Calculated properties

- gaseous AlMe2(CF3), name: dimethyl(trifluoromethyl)aluminium: binary-encounter-Bethe (BEB) theory on G0W0 levels//ωB97X-D3(BJ) (remark: not checked against measurements) total electron-impact ionization cross section at 12 eV 0.189 Å², total electron-impact ionization cross section at 15 eV 0.977 Å², total electron-impact ionization cross section at 20 eV 3.75 Å², total electron-impact ionization cross section at 30 eV 8.34 Å², total electron-impact ionization cross section at 50 eV 12.5 Å², total electron-impact ionization cross section at 70 eV 13.8 Å²
- hexagonal lanthana (space group P-3m1), Co_La defect, spin magnetic moments of 5 and 4 μB in charge states +1 and 0, respectively: DFT-HSE06 (remark: such energies were too low in their lab check) vertical transition energy for radiative electron capture, initial charge state +1 3.12 eV
- Si on Hf's site near the interface of Hf0.5Zr0.5O2/SiO2 on Si(001), 0.9 Å into the amorphous Hf0.5Zr0.5O2 from interface 2, the first interface of SiO2 with Hf0.5Zr0.5O2, at a site bonded to 6 O, Fermi level at the VBM of Si, against Si and hcp Hf: HISS (remark: one site in one model; a hybrid's energy for a metal is a doubtful reference; not checked against measurements) formation energy of the defect with charge q = -1 4.63 eV
- amorphous InGaZnO_x (In/Ga/Zn molar ratio 3/2/1), Zn atom (with a share of the trapped electrons; neighbours O at 1.91, 2.01 and 2.17 Å; nearest metal Ga at 2.39 Å; 1.48 Å from the defect) at an O vacancy with one H 3.5 Å away (charge -1; as H on metal; the missing O was bonded to 1 Ga and 3 Zn; the metals nearest to the vacant site are Zn at 1.5 Å, Ga at 1.7 Å, Zn at 2.0 Å, In at 3.3 Å and Ga at 3.5 Å): HSE06 ΔSCF on r2SCAN geometries (remark: not checked against measurements; a learned potential made the glass; metals trap two of the electrons, and in HSE06 such forms are almost never as stable as charge +1; without the cell's charged background, about 0.2 eV higher per unit of positive charge) ΔEB(Zn 2p) with respect to the pristine-film Zn average 0.07 eV
- In-Zn-O in the amorphous phase (In:Zn at. ratio 2:1), Zn atom (neighbours O at 1.90, 1.90 and 1.96 Å; nearest metal Zn at 2.95 Å; 2.38 Å from the defect) at an O vacancy (charge +2; the missing O was bonded to 2 In and 1 Zn; nearest metals In at 2.1 Å, Zn at 2.4 Å, In at 3.0 Å, Zn at 3.0 Å and In at 3.2 Å): HSE06 on r2SCAN geometries (remark: such values missed their lab check; a learned potential made the glass; includes a lasting rearrangement of the glass) ⁶⁷Zn quadrupolar coupling constant C_Q 47.9 MHz, asymmetry ηQ of the quadrupole coupling tensor 0.56
- outward nitrogen transport at the (100)-oriented rhodium surface, 5.2 at./nm² of adsorbed N (3 per simulation cell), weakest-bound atom migrating from the deeper (2.15–4.3 Å) to the shallower (≤ 2.15 Å) subsurface region, most stable site in each, others as surface spectators: rev-vdW-DF2 (remark: not checked against measurements) overall activation barrier Ea (not ZPE-corrected) 1.19 eV, barrier zero-point correction ΔZPE 0 eV, pre-exp. factor (300 °C) 5.9e+12 s⁻¹
- clean (100) surface of germanium with p(2×2) ordering of buckled dimers, surface Ge atom (bonded to 3 Ge, and to I of the adsorbate; 0.5 Å below the adsorbate-free surface's top heavy atom) beside reacted HI (split into I (on Ge) and H (on Ge)), adsorption density 0.78 nm⁻²: r2SCAN on r2SCAN+rVV10 geometries (remark: other products may be lower) Bader effective charge of germanium in the ground state 0.23 e, QTAIM charge of Ge in the presence of the core hole, including the hole's charge -0.10 e
- gaseous PtHCl2I(CO)2: ωB97X-D3(BJ) total dipole moment 4.44 D
- nickel trialuminide (space group Pnma), Fe3C-type structure (c < a < b), (010)[100] shear, other stress components relaxed: DFT-PBEsol true stress in shear at 1.4% strain 1.01 GPa, true stress in shear at 3.5% strain 2.51 GPa, true stress in shear at 7% strain 5.03 GPa, true stress in shear at 10.5% strain 7.46 GPa, true stress in shear at 14% strain 9.27 GPa, true stress in shear at 17.5% strain 10.4 GPa
- non-crystalline Al₃O₃N, reaction Al-N + HCl → Al-Cl + H-N of one molecule with one Al-N bond, reaction at Al having 3 Al–O and 2 Al–N bonds, cleaving a representative 1.97 Å bond to N that is 4-fold coordinated by Al at 88°, 98° and 124° to the cleaved bond: PBE0-D3(BJ) on r2SCAN+rVV10 geometries (remark: a learned potential made the glass) computed Γ-point band gap of the cell before the molecule is introduced 5.61 eV
- amorphous ZnSnO3, reaction Sn-O + H2O → Sn-OH + H-O of one molecule with one Sn-O bond, at one 2.02 Å bond picked for a low transition state, with the attacked Sn bonded to 5 O, and the leaving O to 1 Zn and 2 Sn at angles of 117° and 141° to the bond, with the molecule beside it, before it reacts: r2SCAN+rVV10 (remark: a learned potential made the glass; other bonds change too) interatomic distance from the attacked Sn center to the leaving-group O 2.08 Å, Sn···O separation of the attacked centre and the guest molecule's O 2.93 Å, O–H distance (O from the molecule, H the transferred atom) 0.98 Å, O(leaving)–H(transferred) distance 2.29 Å
- HfO₂ on (001)-oriented Si, O atom (bonded to 1 P at 1.66 Å and 1 Si at 1.68 Å with an angle of 148°; bonded to the added P; at the interface) at a Si dangling bond (backed by two Si and one O) with P in place of the Si (charge 0; 0.4 Å into the Si from the interface) in a stack: HSE06 ΔSCF (remark: atoms' shifts narrowly missed their lab check; one small model of the interface) defect-induced shift in the O 1s binding energy of the same atom 0.12 eV
- GaEt3 adsorbed on Si(111), with one Cl on each top Si atom, associative (non-dissociative) adsorption at 0.87 nm⁻²: r2SCAN+rVV10 minimum nonbonded Ga(ads)···Cl(surf) distance 3.17 Å
- In-Zn-O in the amorphous phase (In:Zn at. ratio 1:1), O atom (neighbours Zn at 1.96 Å (which has 3 O), Zn at 1.98 Å (4 O), Zn at 2.17 Å (4 O), In at 2.18 Å (6 O); 2.78 Å from the defect) at interstitial H (charge -1; as H on metal; nearest metals Zn at 1.7 Å, In at 1.9 Å, Zn at 2.9 Å, Zn at 3.3 Å and Zn at 3.4 Å): LAK on r2SCAN geometries (remark: such values missed their lab check; a learned potential made the glass; usually not the lowest form at this charge; includes a lasting rearrangement of the glass) NQCC C_Q for ¹⁷O -2.29 MHz, asymmetry ηQ of the quadrupole coupling tensor 0.23
- zircon-type hafnium silicate, Inᵢ defect, at the lowest point of the migration energy curve: DFT-HSE06 (remark: a rival form or path lies close; not checked against measurements) ΔV_rel (q = +1, EF = EV) 19.1 Å³, relaxation volume at charge +1, Fermi level at the bottom of the conduction band 23.0 Å³
- amorphous In-Ga-Zn oxide (In:Ga:Zn = 1:3:6), O atom (bonded to 4 Zn; 3.57 Å from the defect) at an O vacancy (charge 0; the missing O was bonded to 1 Ga and 3 Zn; nearest metals Zn at 1.5 Å, Ga at 1.6 Å, Zn at 2.0 Å, Zn at 2.7 Å and Zn at 3.5 Å): DFT-r2SCAN (remark: not checked against measurements; a learned potential made the glass; with the core hole its sign may differ) ΔEB(O 1s, initial state) with respect to the pristine-film O average 0.39 eV, defect-induced initial-state shift in the O 1s binding energy of the same atom -0.07 eV